Calculated properties

Task: estimate the DFT (PBEsol) result for Bi1 In1 N4 Sc2 (P4/mmm) (+1% biaxial strain in the (001) plane).
Answer: perpendicular strain ε⊥ along the (001) normal -0.636 %

Q: What does DFT (PBE) give for ordered Cd₀.₅Zn₀.₅O (P3m1) (remark: without LO-TO splitting)?
A: The ω_max(Γ) is 508 cm^-1.

Q: What does PET-OMat-S (machine-learned potential) give for ZrO2 (P42/nmc) (+1.5% biaxial strain in the (110) plane)?
A: The total energy per atom referenced to zero strain is 5.562 meV/atom and the average of the two in-plane principal stresses (tension taken as positive) is 4.888 GPa.

Q: What does PBE+D3(BJ) give for Ca2 I1 P1 (R3̄m) (+2.4% uniaxial strain along [11-20], other dimensions held) (remark: doubtful)?
A: The electron effective mass is 0.44 m_0.

Task: estimate the PBE+D3 result for ordered AlSb₀.₂₅As₀.₇₅ (P4̄3m) (remark: without LO-TO splitting).
Answer: ω_max(Γ) 386 cm^-1

Task: estimate the PET-OMat-S (machine-learned potential) result for Ni5 Se8 (C2/m).
Answer: lowest q = 0 optical phonon frequency ν_opt (minus sign if imaginary) 84.90 cm^-1

Task: estimate the DFT (PBEsol) result for GeHf2C2Sn (Imm2).
Answer: near-Fermi-level density of states (DOS, window half-width ≈ 0.2 eV) 0.261 states/eV per atom

Q: What does WC give for Ag2 Cu3 Pd1 Sn2 (Pm)?
A: The near-Fermi-level density of states (DOS, window half-width ≈ 0.2 eV) is 0.316 states/eV per atom.